DFT results

ordered CsLiSe0.5S0.5 (P-6m2, hexagonal) / HSE06 / formation energy: -1.2 eV per atom
YScS3 (Pnma, orthorhombic) / r2SCAN / formation energy: -2.3 eV per atom
AlSiCN (Pmn21, orthorhombic) / r2SCAN / formation energy: -0.9 eV per atom
KTaNbMoSi6N12 (P-6, hexagonal) / r2SCAN / formation energy: -1.2 eV per atom
Co12Pt17 (I-43m, cubic) / r2SCAN / formation energy: -0.1 eV per atom
Ca2C (P42/mnm, tetragonal) / r2SCAN / formation energy: 0.2 eV per atom
La4MgSb5 (I4/m) / r2SCAN / formation energy: -1.2 eV per atom
KBaMgMn2As3 (P4/nmm) / r2SCAN+rVV10 / formation energy: -0.9 eV per atom